Calculations on MAB phase Mo$_{2}$AlB$_{2}$ with r2SCAN+rVV10 yield an E$_{f}$ of -0.48 eV atom⁻¹.
With DFT-r2SCAN, we obtain for PbMg(CO3)2 (space group R-3) an E$_{f}$ of -1.85 eV atom⁻¹.
In experiments on WC (P-6m2), the formation enthalpy is -41 kJ/mol (298 K). With DFT-r2SCAN, we obtain for hexagonal tungsten carbide an E$_{f}$ of -0.17 eV atom⁻¹.
With optB86b-vdW, we obtain for AgGaP2S6 (space group C2) an E$_{f}$ of -0.33 eV atom⁻¹.
Calculations on Hf2ON2 (space group Iba2) with DFT-r2SCAN yield an E$_{f}$ of -2.47 eV atom⁻¹.
With DFT-r2SCAN, we obtain for CsNb2Se4 (space group Pmm2) an E$_{f}$ of -1.23 eV atom⁻¹.
Calculations on HoNi4As2 (space group P42/mnm, No. 136) with DFT-r2SCAN yield an E$_{f}$ of -0.66 eV atom⁻¹.
Calculations on triclinic ZrS$_{2}$Br$_{2}$ (space group P-1) with HSE06+D3 yield an E$_{f}$ of -1.34 eV atom⁻¹.
Calculations on monoclinic RbSiHS (space group P2$_{1}$/m) with r2SCAN+rVV10 yield an E$_{f}$ of -0.76 eV atom⁻¹.
With DFT-r2SCAN, we obtain for cubic TiNi$_{12}$Si$_{3}$ (space group Im-3m) an E$_{f}$ of -0.43 eV atom⁻¹.
Calculations on cubic Cs$_{2}$BeTiO$_{4}$ (space group F-43m) with DFT-r2SCAN yield an E$_{f}$ of -2.67 eV atom⁻¹.
Calculations on triclinic Pb$_{8}$Zn$_{3}$F$_{22}$ (space group P1) with DFT-r2SCAN yield an E$_{f}$ of -2.57 eV atom⁻¹.
Calculations on BaSi2P2ON6 (space group Pmn21) with DFT-r2SCAN yield an E$_{f}$ of -1.34 eV atom⁻¹.
Calculations on La7Ni9 (space group Pm-3m) with DFT-r2SCAN yield an E$_{f}$ of -0.11 eV atom⁻¹.
With r2SCAN+rVV10, we obtain for hexagonal In$_{2}$Bi (space group P6$_{3}$/mmc) an E$_{f}$ of 0.02 eV atom⁻¹.
With DFT-r2SCAN, we obtain for NdRhSi (space group P213) an E$_{f}$ of -1.02 eV atom⁻¹.